## ordered WSi₁.₇₅Ge₀.₂₅ [#44]
BLYP results
remark: doubtful: it includes the strain energy of another functional's geometry
ΔE_mix vs. I4/mmm WSi₂ and I4/mmm WGe₂: 11.93 meV per atom